HfSeS, two-dimensional crystal by rSCAN (remark: doubtful) -> ionization energy 6.19 eV